According to HSE06-D3(BJ)//r2SCAN+rVV10, the reaction N-[C3H7Cl2Si]* + Ru(EtCp)2 → N-Ru(EtCp)* + [C3H7Cl2Si]EtCp (Ru(EtCp)2 = bis(ethylcyclopentadienyl)ruthenium) at a full inhibitor layer of trichloro(propyl)silane (bound by Si(nPr)Cl3 + H* → SiC3H7Cl2* + HCl; 2.6 per nm²) on a-Si3N4 slab terminated by NH2 (4.3 nm⁻²) and NH (4.3 nm⁻²) (cell footprint 1.16 nm²) (remark: not checked against measurements; from a constrained structure, not a true saddle; its edge-sharing tetrahedra may be unusually reactive; one patch of a glass that a learned potential made; the slab has a lower form) has a saddle-point energy relative to the isolated reactants of 5.58 eV and an activation energy from the adsorbed state of 6.49 eV.

According to optB88-vdW//r2SCAN+rVV10, the reaction O-H* + Hf(NMe2)4 → O-Hf(NMe2)3* + HNMe2 (Hf(NMe2)4 = tetrakis(dimethylamido)hafnium) at a full inhibitor layer of trimethoxy(propyl)silane (bound by Si(nPr)(OMe)3 + H* → SiC5H13O2* + CH4O; 2.0 per nm²), less one molecule per cell, on amorphous WO3 with 4.1 OH/nm² (model of the native oxide on W) (cell footprint 1.46 nm²) (remark: not checked against measurements; from a constrained structure, not a true saddle; one patch of a glass that a learned potential made) has a saddle-point energy relative to the isolated reactants of -0.86 eV, an activation energy from the adsorbed state of 0.55 eV and an inhibitor-induced shift in transition-state energy (inhibited minus uninhibited surface, each at its best site) of 0.59 eV.

According to r2SCAN on r2SCAN+rVV10 geometries, the reaction Zn-O + H2O → Zn-OH + H-O of one molecule with one Zn-O bond in InGaZnO4 in the amorphous state (one 2.05 Å bond, chosen for its low-lying saddle point, between the attacked Zn (bonded to 4 O) and the leaving O (bonded to 2 Ga and 2 Zn, at 99°, 113° and 126° to the bond)) (remark: barely checked against measurements; a learned potential made the glass; other bonds change too; probably about 0.2 eV too low, to judge by coupled cluster on molecules; the search is unsure in glasses with a metal) has a TS energy (relative to the isolated molecule and bare glass) of 0.25 eV and an activation barrier ΔE‡ referenced to the molecule's most stable precursor state at the bond of 1.18 eV.

At the rev-vdW-DF2//r2SCAN+rVV10 level, the reaction MoO2Cl2 → MoO2Cl* + Cl* at a full inhibitor layer of acetic acid (bound by AcOH → C2H3O2* + ½ H2; 7.6 per nm²) on bare Ru(0001) (1.57 nm² cell) (remark: not checked against measurements; the inhibitors move aside, over an unknown barrier) shows a saddle-point energy relative to the isolated reactants of 1.01 eV and a ΔE, separated reactants → adsorbed products of 0.35 eV.

At the HSE06-D3(BJ)//r2SCAN+rVV10 level, the reaction [C5H8O2]H* + RuO4 → [C5H8O2]ORuO2(OH)* at a full inhibitor layer of pivalic acid (bound by tBuCOOH + OH* → C5H9O2* + H2O; 0.7 per nm²) on methylated amorphous SiO2 (a model of SiOCH), with 2.8 Si-CH3 and 1.4 OH per nm² (1.45 nm² cell) (remark: not checked against measurements; one patch of a glass that a learned potential made; the slab may have a lower form) shows a saddle-point energy relative to the isolated reactants of 0.51 eV, an activation energy from the adsorbed state of 1.19 eV and a ΔE, separated reactants → adsorbed products of -2.12 eV.

According to optB88-vdW//r2SCAN+rVV10, the reaction [C5HF6O2]* + HfCp(NMe2)3 → NMe2* + [C5HF6O2]Hf(C5H5)(NMe2)2* (HfCp(NMe2)3 = (cyclopentadienyl)tris(dimethylamido)hafnium) at a full inhibitor layer of hexafluoroacetylacetone (enol) (bound by Hhfac + OH* → C5HO2F6* + H2O; 2.5 per nm²) on amorphous HfO2 with 6.7 OH per nm² (1.19 nm² cell) (remark: not checked against measurements; from a constrained structure, not a true saddle; one patch of a glass that a learned potential made) has a saddle-point energy relative to the isolated reactants of 3.27 eV and an activation energy from the adsorbed state of 4.25 eV.

According to r2SCAN+rVV10, the reaction [C4H8O]H* + HfCl4 → [C4H8O]HfCl3* + HCl at a full inhibitor layer of butanal (bound by butanal + H* → C4H9O*; 3.0 per nm²) on hydroxylated monoclinic ZrO2(-111), with 4.5 bridging OH per nm² (1.33 nm² cell) (remark: not checked against measurements; an unconfirmed saddle) has a saddle-point energy relative to the isolated reactants of -1.26 eV and an activation energy from the adsorbed state of 0.30 eV.

According to optB88-vdW//r2SCAN+rVV10, the reaction Mo(CO)6 → Mo(CO)5* + CO at a full inhibitor layer of 2,2,6,6-tetramethyl-3,5-heptanedione (enol) (bound by Hthd + OH* → C11H19O2* + H2O; 1.8 per nm²) on amorphous Al2O3 film surface with an areal OH density of 7.2/nm² (cell footprint 1.11 nm²) (remark: not checked against measurements; a structure isn't fully relaxed; from a constrained structure, not a true saddle; one patch of a glass that a learned potential made; the slab has a lower form) has a saddle-point energy relative to the isolated reactants of 4.22 eV and an activation energy from the adsorbed state of 4.77 eV.

At the rev-vdW-DF2//r2SCAN+rVV10 level, the reaction SiH3(NiPr2) → SiH2(NiPr2)* + H* (SiH3(NiPr2) = (diisopropylamino)silane) at a full inhibitor layer of butanethiol (bound by BuSH → C4H9S* + ½ H2; 6.1 per nm²) on bare Cu(111) slab (cell footprint 1.48 nm²) (remark: not checked against measurements; a surface atom is drawn up, over an unknown barrier; from a constrained structure, not a true saddle) shows a saddle-point energy relative to the isolated reactants of 3.05 eV and an activation energy from the adsorbed state of 3.40 eV.

At the optB88-vdW//r2SCAN+rVV10 level, the reaction O-H* + MoCl5 → O-MoCl4* + HCl on Cu2O(100) with a bridging OH density of 5.6 nm⁻², as a model of the native oxide on Cu (cell footprint 1.43 nm²) (remark: r2SCAN+rVV10 missed its lab check on barriers; a lower path may exist) shows a saddle-point energy relative to the isolated reactants of -1.73 eV.

According to optB88-vdW//r2SCAN+rVV10, the reaction Ru(EtCp)2 → Ru(EtCp)* + EtCp* (Ru(EtCp)2 = bis(ethylcyclopentadienyl)ruthenium) at a full inhibitor layer of acetic acid (bound by AcOH → C2H3O* + O* + ½ H2; 3.9 per nm²) on bare Mo(110) slab (cell footprint 1.54 nm²) (remark: not checked against measurements; from a constrained structure, not a true saddle; the top may be a constrained point on the way into the layer) has a saddle-point energy relative to the isolated reactants of 1.46 eV and an inhibitor-induced shift in transition-state energy (inhibited minus uninhibited surface, each at its best site) of 3.64 eV.

At the rev-vdW-DF2//r2SCAN+rVV10 level, the reaction [C4H7O]* + HfCl4 → Cl* + [C4H7O]HfCl3* at a full inhibitor layer of butanal (bound by butanal → C4H7O* + ½ H2; 5.6 per nm²), less one molecule per cell, on bare TiN(100) (1.78 nm² cell) (remark: not checked against measurements; from a constrained structure, not a true saddle; the top may be a constrained point on the way into the layer) shows a saddle-point energy relative to the isolated reactants of -0.08 eV.